Simulation summary

DFT (r2SCAN) gives a neutral vacancy on the germanium sublattice in LaZrNi₂Ge₂ (P-3m1) (relative to the pure elements, supercell of 24 atoms) a defect formation enthalpy ΔHf of 3.18 eV. DFT (r2SCAN) predicts that a neutral Y-on-La antisite (site 3 of 5) in La12Y3Sc (P4/mmm) (32-atom cell, from the pure elements) has a defect formation enthalpy ΔHf of 0.05 eV. DFT (r2SCAN) gives a neutral silicon antisite on the sulfur site in AuCu₂SiS₄ (I-42m) (relative to the pure elements, supercell of 32 atoms) a defect formation enthalpy ΔHf of 1.83 eV. DFT (r2SCAN) predicts that a neutral vacancy on the barium sublattice (15-fold site) in Ba₂YB₂O₆Cl (P2₁/m) (relative to the pure elements, supercell of 48 atoms) has a defect formation enthalpy ΔHf of 10.00 eV. hybrid DFT (HSE06) predicts that a neutral Zn vacancy in TiNbZn4 (F-43m) (24-atom cell, from the pure elements) (remark: doubtful: it includes the strain energy of another functional's geometry) has a defect formation enthalpy ΔHf of 1.69 eV. SevenNet-0 (machine-learned potential) gives a neutral Ti vacancy in CaPbTi2O6 (Amm2) (30-atom cell, from the pure elements) a defect formation enthalpy ΔHf of 13.06 eV. DFT-PBEsol gives a neutral Au vacancy in AuAg2In (I4/mmm) (36-atom cell, from the pure elements) a defect formation enthalpy ΔHf of 0.86 eV. hybrid DFT (HSE06) gives a neutral vacancy on the tellurium sublattice (site 4 of 4) in Zr₃SnTe₈ (P6₃mc) (relative to the pure elements, supercell of 24 atoms) (remark: doubtful: it includes the strain energy of another functional's geometry) a defect formation enthalpy ΔHf of 1.34 eV. r2SCAN+D3(BJ) gives a neutral vacancy on the rubidium sublattice in Rb₂AgAuH₆ (I4/mmm) (relative to the pure elements, supercell of 40 atoms) a defect formation enthalpy ΔHf of 3.70 eV. WC predicts that a neutral Cu interstitial in BeZnS2 (Pna21) (32-atom cell, from the pure elements) (remark: doubtful: it includes the strain energy of another functional's geometry) has a defect formation enthalpy ΔHf of 3.28 eV. r2SCAN+D4 gives the neutral oxygen interstitial in InGaSeTe (P3m1) (relative to the pure elements, supercell of 36 atoms) a defect formation enthalpy ΔHf of -2.06 eV. SCAN+rVV10 gives a neutral vacancy on the zirconium sublattice in ZrSnPtS₆ (Cm) (relative to the pure elements, supercell of 36 atoms) (remark: doubtful: it includes the strain energy of another functional's geometry) a defect formation enthalpy ΔHf of 8.41 eV.